DFT results

TaGaOCl4, Br substituting for Cl in a sheet, 1 in 16
functional: PET-OMat-S (machine-learned potential)
substitution energy: 0.51 eV